Calculated properties

According to r2SCAN with HSE06 band edges, interstitial Fe in MgO [Fm-3m] (in the growth that favours it most, with chemical potentials relative to the elements of 0 eV for Fe) (remark: a lower state may be missing; not checked against measurements) has a charge-state +2 formation energy (E_F at the VB maximum) of 1.64 eV, a charge-state +1 formation energy (E_F at the VB maximum) of 5.12 eV, a charge-state 0 formation energy (E_F at the VB maximum) of 10.36 eV, a charge-state -1 formation energy (E_F at the VB maximum) of 17.21 eV and a formation energy with the Fermi level at midgap of 8.18 eV.